With DFT-HSE06, we obtain for interstitial Al in MgO in Fm-3m (charge +1) an Al–O distance to the 3 nearest O neighbors of 1.79 Å, an Al–O bond-stretching force constant (3 nearest O neighbours) of 13.0 eV/Å², a nearest-neighbor Al–Mg distance of 2.21 Å and a spring constant for stretching between aluminum and the closest magnesium atom of 16.1 eV/Å².